Crystal  Symmetry  System  Method  Remark  Result
Ir(111)-(2×2) with 0.25 ML of O in fcc sites  -  Nb atom (bonded to 5 Cl, and to O of the surface) of intact adsorbed NbCl5, surface concentration Γ = 0.98 nm⁻²  r2SCAN ΔSCF on r2SCAN+rVV10 geometries  not checked against measurements; partly dissociated, with a bond stretched by over 18%; at best metastable, as a reacted form is lower; a bond of the surface opens; less sure for a transition metal in a compound  shift in Nb 3d5/2 core ionisation energy (binding energy plus adsorbate-free surface work function) relative to niobium attached to 5 Cl in NbCl5 gas -3.54 eV; Nb 3d5/2 binding-energy shift excluding final-state relaxation, with the pre-adsorption surface work function added (reference: Nb bonded to 5 Cl in gas-phase NbCl5) -1.08 eV; final-state (FS) term of the Nb 3d5/2 CLS (ref. Nb bound to 5 Cl in NbCl5 gas, adsorbate-free surface WF added) -2.46 eV
the gas-phase ligand exchange Ni(acac)2 + SiH3N(CH3)2 → Ni(N(CH3)2)(acac) + SiH3OC(CH3)(CHC(CH3)(O))  -  acac: acetylacetonate  ωB97X-D3(BJ)  a ground state's spin is unsure  Δ_rS(298 K, 1 bar) 6.6 J/(mol K); zero-point energy correction to the reaction enthalpy 0.7 kJ/mol
Ru  P63/mmc  ordered alloy with arsenic at a site fraction x = 1/16 on the ruthenium sublattice, cell formula Ru15As, SG P-6m2, charge 0, tensile axis [0001], other σ_ij = 0  RPBE  -  tensile Cauchy stress σ at a strain of 1% 4.12 GPa; tensile Cauchy stress σ at a strain of 2.5% 9.87 GPa; tensile Cauchy stress σ at a strain of 5% 18.2 GPa; tensile Cauchy stress σ at a strain of 7.5% 25.0 GPa; tensile Cauchy stress σ at a strain of 10% 29.1 GPa; tensile Cauchy stress σ at a strain of 11.2% 29.9 GPa
protolytic elimination of HBr from Ta(CH3O)Br4 + CH3OH to form Ta(CH3O)2Br3 in the gas phase  -  -  ωB97X-D3(BJ)  -  entropy of the singlet transition state relative to the separated reactants at 298 K and 1 bar -173.6 J/(mol K); ZPE correction to the singlet barrier height measured from the isolated reactants -8.9 kJ/mol
6-atom Sb cluster on bare β-Si3N4(0001)  -  most stable structure located, not reacted with the substrate  r2SCAN+rVV10  this method missed its lab check; a larger cell may hold a lower, longer shape; the surface is metastable, as it has a lower form; the flat form isn't level  island binding energy per atom with respect to well-separated adatoms (> 0 if bound) 0.56 eV; reaction energy for cluster(N) → cluster(N−1) + isolated adatom, all adsorbed 0.33 eV; average binding energy per atom of the supported cluster, free-atom reference (positive = bound) 3.63 eV; splitting energy into 4-atom + 2-atom adsorbed clusters -1.60 eV
ZnO  -  nitrogen-silicon pair (N_O–Si_Zn), charge +1, Cs symmetry, local vibrational mode: the 9th highest of 10, mostly of atoms other than the defect's Si and N, in a phonon gap  r2SCAN  -  fraction of the mode's kinetic energy on an O atom 1.69 Å from the defect's Si (largest fraction among 3 such atoms) 0.34; KE(O)/KE(mode) for O at 1.69 Å from defect Si (2nd highest ratio of 3 such atoms) 0.27; KE(O)/KE(mode) for O at 1.69 Å from defect Si (3rd highest ratio of 3 such atoms) 0.26
COH(ads) → CO(ads) + H(ads) on the Rh(100) surface  -  -  harmonic transition-state theory on rev-vdW-DF2  this method missed its lab check on barriers  log10 of the forward rate constant in s⁻¹ at 200 °C 3.9; log10 of the forward rate constant in s⁻¹ at 300 °C 5.4; log10 of the forward rate constant in s⁻¹ at 400 °C 6.4; log10 of the reverse rate coefficient in s⁻¹ per surface site at 300 °C, for unit coverages of the reacting species -1.0
alpha-Al2O3  R-3c  La on Al's site next to Zn on Al's site, charge 0, spin 1/2, about C1 symmetry, nucleus: Al with 6 O at 1.85 to 1.98 Å, 1.85 Å from the atom with the most spin  HSE06  the sign means little, as η is near 1  ²⁷Al C_Q 2.50 MHz; EFG asymmetry parameter η 0.90